Compound & Symmetry & System & Theory & Mean nearest-neighbour distance [Å] & Vertical distance between the film's topmost and bottommost nuclei [Å] & Smallest interatomic separation [Å] \\
\hline
Ca$_{2}$ScO$_{3}$ & Immm & (001) facet, 9.9 Å slab & r2SCAN & 2.237 & 8.662 & 2.023 \\
MgSc$_{2}$SnO$_{6}$ & P$\bar{3}$m1 & (10$\bar{1}$0) facet, 8.7 Å slab & HSE06 & 1.990 & 7.559 & 1.831 \\
Ag$_{2}$Ga$_{2}$SSe$_{3}$ & C2 & (100) facet, 5.4 Å slab & HSE06 & 2.332 & 6.040 & 2.255 \\
SrCa$_{2}$Zn$_{3}$ & P4/mmm & (110) facet, 10.4 Å slab & r2SCAN & 3.055 & 8.444 & 3.001 \\
Rb2PdF3Cl & Amm2 & (110) surface, 8.9 Å film & HSE06 & 2.219 & 8.538 & 1.960 \\
Mg$_{4}$Ag$_{3}$ & I4/mmm & (100) facet, 6.6 Å slab & r2SCAN & 2.784 & 5.713 & 2.772 \\
TaPt & Pmma & (001) facet, 5.0 Å slab & r2SCAN & 2.728 & 2.842 & 2.728 \\
TiV$_{3}$ & P4/nmm & (100) facet, 8.9 Å slab & r2SCAN & 2.526 & 7.483 & 2.394 \\
Hf2Se3 & C2/c & (010) surface, 16.7 Å film & r2SCAN & 2.595 & 15.35 & 2.469 \\
WNi4 & I4/m & (101) surface, 11.9 Å film & r2SCAN & 2.449 & 11.13 & 2.403 \\
TiPt$_{2}$CuAl$_{2}$ & P2/m & (110) facet, 11.3 Å slab & r2SCAN & 2.485 & 10.29 & 2.383 \\
CaTl$_{3}$ & Pm$\bar{3}$m & (311) facet, 5.7 Å slab & r2SCAN & 3.060 & 3.677 & 2.967 \\